First-principles data

Formula  Functional  Result
the gas-phase protolysis TaHF4 + H2 → TaH2F3 + HF  ωB97X-D3(BJ)  Ta-H distance (new bond in the first product) 1.75 Å; Ta-H Mayer bond order (new bond in the first product) 0.97; Hirshfeld charge on the Ta in the first product 0.84 e; H-F distance (new bond in the second product) 0.93 Å; H-F Mayer bond order (new bond in the second product) 0.97
the gas-phase ligand exchange TaH3(CH3O)2 + BH3 → TaH4(CH3O) + BH2OCH3  ωB97X-D3(BJ)  Ta-H distance (new bond in the first product) 1.75 Å; Ta-H Mayer bond order (new bond in the first product) 0.97; Hirshfeld charge on the Ta in the first product 0.60 e; B-O distance (new bond in the second product) 1.34 Å; B-O Mayer bond order (new bond in the second product) 1.38; Hirshfeld charge on the B in the second product 0.19 e
the gas-phase ligand exchange TaH(CH3O)4 + AlH3 → TaH2(CH3O)3 + AlH2(CH3O)  ωB97X-D3(BJ)  Ta-H distance (new bond in the first product) 1.79 Å; Ta-H Mayer bond order (new bond in the first product) 0.98; Hirshfeld charge on the Ta in the first product 0.70 e; Al-O distance (new bond in the second product) 1.69 Å; Al-O Mayer bond order (new bond in the second product) 1.17; Hirshfeld charge on the Al in the second product 0.56 e